Simulation summary

NPTi3 (Cmcm) was studied in r2SCAN, where its enthalpy of formation equals -1.5 eV atom⁻¹.

CuGaI4 (P-42c) was studied in r2SCAN+rVV10, where its enthalpy of formation equals -0.5 eV atom⁻¹.